Si(111), with one OH on each top Si atom, surface Si atom (bonded to O and 3 Si; 1.7 Å below the surface's top heavy atom; one of 9 alike) | r²SCAN+rVV10 (remark: an idealized termination) | silicon–oxygen bond length: 1.67 Å | r(Si-Si): 2.35 Å
amorphous SiO2 with 2.1 OSiMe3 and 2.1 OH per nm², surface Si atom (bonded to O and 2 C, and to F of the adsorbate; 1.3 Å below the adsorbate-free surface's top heavy atom) beside reacted MoF6 (split into CH3F5Mo (with CH3 from the slab, with no bond to the surface) and F (on Si)), surface coverage 0.69 nm⁻² | r²SCAN+rVV10 (remark: one small patch, and a learned potential made the glass; the surface is metastable, as it has a lower form; other products may be lower) | silicon–oxygen bond length: 1.62 Å | silicon–carbon bond length: 1.84 Å | d(Si–F_ads): 1.63 Å